Compound; System; Theory; Remark; Bader charge QB (reacting Cl, TS) [e]
amorphous Ta2O5 with 4.7 OH per nm²; etch step *Ta + *OH + HCl(g) + H2O(g) → *Ta-Cl + H2O(g) + H2O(g) (HCl turning OH into H2O, with H2O as the proton's relay), at a site with one Ta that starts bonded to O at 1.90, O at 1.90, O at 1.90, O at 2.04, O at 2.09 and O at 2.10 Å, 1.27 nm² cell; r2SCAN+rVV10; "one patch of a glass that a learned potential made; the saddle covers only a later part of the step; the surface is metastable, as it has a lower form; charges from the smooth valence density"; -0.72